Calculated properties

[transition-state theory on rev-vdW-DF2//r²SCAN+rVV10] (101)-oriented α-cristobalite SiO2 capped with 4.9 NH2 per nm² of surface, HfCl4 adsorbed, surface cell area 1.63 nm², p = 10 Pa (remark: not checked against measurements; the slab has a lower form; the surface is metastable, as it has a lower form): log10 of the equilibrium fractional coverage of the molecular (non-dissociated) precursor state at 250 °C, ignoring its reactions = -0.9